Calculated properties

formula, symmetry, case, functional, remark, result
monoclinic HfO₄Zr, Pc, "Ga incorporated on the Hf sublattice next to Y incorporated on the Zr sublattice, chemically ordered alloy", HSE, the host may rearrange around Ga_Hf–Y_Zr(+2); the host may rearrange around Ga_Hf(+1); the host may rearrange around Y_Zr(+1), "complex binding energy (Fermi level at the host's own trapped hole's level, positive = bound) 1.19 eV"
monoclinic HfO₂, P2₁/c, Ba incorporated on the Hf sublattice next to Ba incorporated on the Hf sublattice, HSE, the host may rearrange around Ba_Hf(0), "complex binding energy (Ba_Hf (q = 0) + Ba_Hf (q = 0) -> (Ba_Hf-Ba_Hf) (q = 0), positive = bound) 1.97 eV"
4H-CSi, -, B incorporated on the Si sublattice next to O incorporated on the C sublattice, r²SCAN, -, "complex binding energy (B_Si (q = -1) + O_C (q = +2) -> (B_Si-O_C) (q = +1), positive = bound) 2.47 eV; complex binding energy (B_Si (q = -1) + O_C (q = +1) -> (B_Si-O_C) (q = 0), positive = bound) 1.75 eV"
baddeleyite (O₂Zr), -, Ca incorporated on the Zr sublattice next to Sr incorporated on the Zr sublattice, HSE, the host may rearrange around Ca_Zr–Sr_Zr(+1); a lower state of Ca_Zr–Sr_Zr(+1) may be missing; the host may rearrange around Ca_Zr(0); the host may rearrange around Sr_Zr(0), "complex binding energy (Ca_Zr (q = 0) + Sr_Zr (q = 0) + h⁺ -> (Ca_Zr-Sr_Zr) (q = +1), positive = bound) 1.95 eV"
beta-Ga2O3, C2/m, S on O's site next to interstitial O, HSE, S_O–O_i(+4) can rearrange into a lower defect; S_O–O_i(+4) may not be converged; the host may rearrange around S_O–O_i(+4); S_O(+4) may not be converged; the host may rearrange around S_O(+4), "complex binding energy (Fermi level at the host's own trapped hole's level, positive = bound) -0.13 eV"
α-Al₂O₃, R3̄c, Mg incorporated on the Al sublattice next to the Cu interstitial, HSE, Mg_Al–Cu_i can rearrange into a lower defect, "complex binding energy (Mg_Al (q = -1) + Cuᵢ (q = +2) -> (Mg_Al-Cuᵢ) (q = +1), positive = bound) 1.14 eV; complex binding energy (Mg_Al (q = -1) + Cuᵢ (q = +1) -> (Mg_Al-Cuᵢ) (q = 0), positive = bound) 0.66 eV"